First-principles data

RPBE on r2SCAN geometries predicts that K impurity in Pd₂Si [P-62m] (chemical-potential range limited by precipitation of the pure elements or by vacancies forming spontaneously, without other compounds as competing phases) (remark: the same calculation in r2SCAN missed its lab check; this route is in doubt) has an equilibrium activation energy of diffusion by Pd vacancies, from its most stable site (Pd-rich) of 3.29 eV and an equilibrium activation energy of diffusion by Pd vacancies, from its most stable site (Si-rich) of 1.13 eV.